At the one-shot HSE06 on r2SCAN+rVV10 orbitals and geometries level, an unsupported 6-cation-layer (001) slab cleaved from ferroelectric o-HfO2 (Pca21) (polar axis c, with 1 H2O taken up on each face and 1 × (H⁺ taken off on the positive face and H⁺ added on the negative face) per 26 Å² cell) (remark: not checked against measurements; sensitive to the arrangement of H; the k-mesh can miss a band edge) shows an EA (bulk band edge, positive polar face) of 1.43 eV and a bulk-referenced electron affinity (negative polarization face) of 0.19 eV.

At the HSE06 on r2SCAN+rVV10 geometries level, an unsupported 7-cation-layer (110) slab cleaved from ferroelectric o-ZrO2 (Pca21) (polar axis c, bare) (remark: not checked against measurements; the k-mesh can miss a band edge) shows an electron affinity Eea of the termination with the higher vacuum energy, using the bulk conduction band edge of 1.43 eV and an electron affinity (EA) based on the bulk conduction band edge, on the side where the vacuum level is lower of 1.28 eV.

At the one-shot HSE06 on r2SCAN+rVV10 orbitals and geometries level, an unsupported 6-cation-layer (100) slab cleaved from ferroelectric o-Hf0.5Zr0.5O2 (Pca21) (polar axis c, Hf and Zr in alternate planes, at +3% biaxial strain, bare) (remark: not checked against measurements; it may have no barrier to the lower form; only metastable; the k-mesh can miss a band edge) shows an EA (bulk band edge, positive polar face) of 3.50 eV and a bulk-referenced electron affinity (negative polarization face) of 3.02 eV.